First-principles data

gas-phase dissociation GeH3(iPr)⁺ → GeH3 + iPr⁺ by ωB97M-V//ωB97X-D3(BJ) (remark: not checked against measurements) -> dissociation energy at 0 K 1.28 eV